Calculated properties

## Cl replacing N in the TiN(001) / a-HfO₂ / TiN(001) stack, in the electrode's outer plane at interface 1, at a site bonded to 5 Ti, 8.6×10¹³ per cm²
r2SCAN results
remark: one site in one model; only its sign was checked against measurements
ΔΦB,n (> 0 when the effective work function increases): -0.03 eV

## extra F atom at an interstitial site in an amorphous Ta₂O₅ stack between TiN(001) electrodes, O-enriched by 5.2 per nm², 2.0 Å from the electrode's outer plane at interface 1, 8.6×10¹³ per cm²
r2SCAN results
remark: one site in one model; only its sign was checked against measurements
ΔΦB,n (> 0 when the effective work function increases): 0.16 eV